Computed values

r²SCAN+rVV10 gives Ca2AgC (Cmcm) (remark: doubtful: it includes the strain energy of another functional's geometry) a formation enthalpy of 0.19 eV atom⁻¹. WC gives AgZnPS₄ (I-4) a formation enthalpy of -0.39 eV atom⁻¹. HSE06 hybrid DFT predicts that Ir₂Co₃Ag (P3m1) (remark: doubtful: it includes the strain energy of another functional's geometry) has a formation enthalpy of 0.05 eV atom⁻¹. DFT (PBEsol) predicts that Pd₃NiGe₄ (Pm) has a formation enthalpy of -0.46 eV atom⁻¹. DFT (PBEsol) gives FeCoMn₄ (P2₁/m) (remark: doubtful) a formation enthalpy of -0.01 eV atom⁻¹. SCAN+rVV10 gives SrPdSi (P2₁3) (remark: doubtful: it includes the strain energy of another functional's geometry) a formation enthalpy of -0.84 eV atom⁻¹. SevenNet-0 (machine-learned potential) gives Y₆AsN₂S₂ (C2/m) a formation enthalpy of -1.56 eV atom⁻¹. PET-OMat-S (machine-learned potential) predicts that Au₃Cu₂Zn₃ (P-62m) has a formation enthalpy of -0.14 eV atom⁻¹. vdW-DF-C09 gives YPt2Cu2 (I4/mmm) (remark: doubtful: it includes the strain energy of another functional's geometry) a formation enthalpy of -0.53 eV atom⁻¹. DFT (PBEsol) predicts that Cs2K2SnGeF12 (C2) has a formation enthalpy of -2.79 eV atom⁻¹. DFT-LDA predicts that Zr₆RuSe₂ (P-62m) has a formation enthalpy of -0.80 eV atom⁻¹. r2SCAN meta-GGA predicts that GdCuGa₃ (I4mm) (remark: doubtful: it includes the strain energy of another functional's geometry) has a formation enthalpy of -0.53 eV atom⁻¹. GAM predicts that CoNi₃Cu₃ (R3m) (remark: doubtful: it includes the strain energy of another functional's geometry) has a formation enthalpy of 0.07 eV atom⁻¹. DFT (PBEsol) gives CsCu2Cl2I (P21/m) a formation enthalpy of -0.96 eV atom⁻¹. DFT (PBEsol) gives La₂Cu₄As₃P (Amm2) a formation enthalpy of -0.71 eV atom⁻¹. MACE-MPA-0 (machine-learned potential) gives Sc₄Ge₂O (I4/mmm) a formation enthalpy of -1.44 eV atom⁻¹.